{"compound": "Fe2LaSn", "space_group": "P63/mmc", "method": "DFT-PBEsol", "bulk modulus [GPa]": 83}
{"compound": "BaCa2Sn", "space_group": "Cmcm", "system": "-0.8% biaxial strain in the (001) plane", "method": "hybrid DFT (HSE06)", "calculated band gap Eg [eV]": 0.00}
{"compound": "In3Al4P4As3", "space_group": "R3m", "method": "DFT-PBEsol", "directional harmonic mean hole mass ⟨1/mh*⟩⁻¹ [mₑ]": 0.204}
{"compound": "BrCl3Fr3Na", "space_group": "Amm2", "method": "hybrid DFT (HSE06)", "enthalpy of formation [eV/atom]": -1.87}